Calculated properties

r2SCAN meta-GGA gives rhombohedral Ba$_{3}$CaIrO$_{6}$ in R-3c a net spin moment of 0.09 μB/atom. r2SCAN meta-GGA predicts that tetragonal NiTi$_{4}$Zn$_{3}$ in P4/mmm has an average QTAIM charge of Ti of 1.15 e, an average QTAIM charge of Ni of -1.38 e and an average QTAIM charge of Zn of -1.08 e. r2SCAN meta-GGA predicts that orthorhombic Al$_{5}$La$_{2}$Rh$_{3}$ in Ibam has a PDOS(E$_{F}$) of lanthanum 5d orbitals per eV per atom of La of 0.73, a PDOS(E$_{F}$) of lanthanum 4f orbitals per eV per atom of La of 0.075, a PDOS(E$_{F}$) of rhodium 4d orbitals per eV per atom of Rh of 0.38 and a PDOS(E$_{F}$) of aluminum 3p orbitals per eV per atom of Al of 0.41. r²SCAN+rVV10 shifted to the HSE06 gap predicts that monoclinic Cl$_{6}$ILi in C2/m has a static index of refraction (electronic only) of 2.32, an optical permittivity ε$_{opt}$ of 5.37, a refractive index at a wavelength of 589 nm of 2.56, a long-wavelength refractive-index anisotropy of 0.071, a birefringence value (Δn) at λ = 589 nm of 0.076 and a V-number of 5.9. r2SCAN meta-GGA predicts that cubic O$_{7}$P$_{2}$Y in Pa-3 has a μ_0M_s of 0.068 T and a DOS spin polarization at E$_{F}$ of -100 %. r2SCAN meta-GGA predicts that monoclinic Na$_{2}$O$_{7}$Ru$_{2}$ in C2/m has a net spin moment of 0.00 μB/atom. r²SCAN+rVV10 gives monoclinic ordered Mg$_{0.5}$Cd$_{0.5}$Se in Cm a ∂E$_{g}$/∂p of 60.8 meV/GPa, a theoretical ∂E$_{g}$/∂(ln V) of -3.17 eV, a theoretical a$_{V}$ (lowest direct gap) of -3.17 eV and a B of 52.2 GPa. r²SCAN+rVV10 shifted to the HSE06 gap gives orthorhombic GaK$_{3}$Sb$_{2}$ in Ibam a theoretical absorption edge offset above E$_{g}$ of 0.17 eV, a direct optical absorption onset E$_{onset}$ at 10 μm⁻¹ of 1.56 eV, a coefficient of direct absorption for 589 nm light of 15 per μm and a photovoltaic efficiency limit of a 0.5 μm film from direct optical transitions of 28.8 %. r2SCAN meta-GGA gives Ra2CdReO6 in Fm-3m a Re–O nearest-neighbor distance of 1.92 Å, a Cd–O nearest-neighbor distance of 2.29 Å and a Ra–O nearest-neighbor distance of 2.99 Å. r2SCAN meta-GGA gives FeNiPd in C2/m a Fe-site V$_{zz}$ of 0.74 ×10²¹ V/m², an asymmetry parameter of the electric field gradient at Fe of 0.41, a Ni-site V$_{zz}$ of -3.17 ×10²¹ V/m², an asymmetry parameter of the electric field gradient at Ni of 0.46, an absolute value of eQV_zz/h at the nickel nucleus of 12.4 MHz and a max. NQR freq. (Ni) of 6.42 MHz. r2SCAN meta-GGA gives cubic CaO$_{6}$RaSeSr in F-43m an absolute value of eQV_zz/h at the oxygen nucleus of 8.85 MHz and a max. NQR freq. (O) of 2.64 MHz. r2SCAN meta-GGA gives CuRhVS4 in Imma an unscreened plasma frequency of 1.83 eV, a root-mean-square Fermi velocity of 2.33 ×10⁵ m/s, a λ × ρ$_{0}$ of 36.4 ×10⁻¹⁶ Ω m², a min. plasma freq. of 1.48 eV, a plasma frequency along the direction where it is highest of 2.00 eV and a resistivity scaling figure of merit ρλ for the best axis of 31.1 ×10⁻¹⁶ Ω m². r2SCAN meta-GGA gives rhombohedral F$_{6}$GaSr in R-3m a spectral extent of optical hyperbolicity of 0.12 eV and a mean interband ε″ (800–2500 nm) of 2.6. r²SCAN+rVV10 shifted to the HSE06 gap gives orthorhombic BaCuGdTe$_{3}$ in Cmcm a theoretical absorption edge offset above E$_{g}$ of 0.54 eV, a direct optical absorption onset E$_{onset}$ at 10 μm⁻¹ of 2.62 eV, a coefficient of direct absorption for 589 nm light of 2.6 per μm and a photovoltaic efficiency limit of a 0.5 μm film from direct optical transitions of 18.0 %. r2SCAN meta-GGA predicts that monoclinic CsCuF$_{6}$Rb in C2 has a Cu–F nearest-neighbor distance of 1.76 Å, a Rb–F nearest-neighbor distance of 2.70 Å and a Cs–F nearest-neighbor distance of 2.96 Å. r2SCAN meta-GGA predicts that monoclinic Li$_{4}$P$_{2}$O$_{8}$·4H$_{2}$O in P2$_{1}$/c has a P-site V$_{zz}$ of 5.76 ×10²¹ V/m² and an asymmetry parameter of the electric field gradient at P of 0.18. r2SCAN meta-GGA gives Zr4FeN2 in Cmcm a mean atomic volume of 15.1 Å³ per atom. r2SCAN meta-GGA gives rhombohedral B$_{2}$Co$_{7}$Sc$_{3}$ in R-3m a net spin moment of 0.00 μB/atom. r2SCAN meta-GGA predicts that rhombohedral GaLiO$_{4}$Si in R3 has a mean Bader atomic volume of lithium of 3.0 Å3, a mean Bader atomic volume of gallium of 8.6 Å3, a mean Bader atomic volume of silicon of 2.8 Å3 and a mean Bader atomic volume of oxygen of 16.3 Å3. r²SCAN+rVV10 predicts that tetragonal K$_{8}$PbTe$_{6}$ in I-42m has an imaginary dielectric function ε$_{2}$ (interband only) at 0.5 eV of 0.07, an imaginary dielectric function ε$_{2}$ (interband only) at 0.75 eV of 0.88, an imaginary dielectric function ε$_{2}$ (interband only) at 1 eV of 0.67, an imaginary dielectric function ε$_{2}$ (interband only) at 1.25 eV of 0.31, an imaginary dielectric function ε$_{2}$ (interband only) at 1.5 eV of 0.30 and an imaginary dielectric function ε$_{2}$ (interband only) at 2 eV of 0.19. r²SCAN+rVV10 predicts that trigonal AsBiCaMg$_{2}$ in P3m1 has an electron occupation of the 4p subshell per arsenic atom of 5.0 and a normalized first moment of the occupied As 4p projected density of states about the VBM of -2.55 eV. r2SCAN meta-GGA gives cubic F$_{19}$Mg$_{6}$Sr$_{4}$ in I23 a real permittivity ε′ at 633 nm of 0.80 and an ε″(633 nm) of 0.35. r2SCAN meta-GGA gives orthorhombic Ag$_{14}$GeMg in Amm2 an Ag–Ge nearest-neighbor distance of 2.88 Å, a minimum Ag–Ag interatomic distance of 2.89 Å and a Mg–Ag nearest-neighbor distance of 2.90 Å. r²SCAN+rVV10 gives rhombohedral BiNp$_{3}$Rb$_{4}$Te$_{8}$ in R-3m a μ_0M_s of 0.075 T.